Formula; Symmetry; Theory; Result
MnGeP2; I-42d; HSE06; "largest atomic magnetic moment 4.20 μB; Js 0.00 T; energy change from FM to the most stable non-FM ordering -115 meV per magnetic atom"
cubic Gd1 Mg7; Fm-3m, cubic; r2SCAN; "largest atomic magnetic moment 7.77 μB; Js 0.56 T; absolute value of the spin polarization at EF 39 %; energy change from FM to the most stable non-FM ordering 171 meV per magnetic atom"
Zr4TiPb3; Cmcm; PBE; "largest atomic magnetic moment 0.22 μB; Js 0.02 T; absolute value of the spin polarization at EF 15 %; energy change from FM to the most stable non-FM ordering 0.3 meV per magnetic atom"
monoclinic Cs1 Fe1 O5 S1; P21, monoclinic; r2SCAN; "largest atomic magnetic moment 3.50 μB; Js 0.00 T; energy change from FM to the most stable non-FM ordering -364 meV per magnetic atom"